Simulation summary

Fe2Co3Ni3 (Fmmm), -1.5% uniaxial strain along [010]
functional: PBEsol
mean atomic volume: 11 Å³ per atom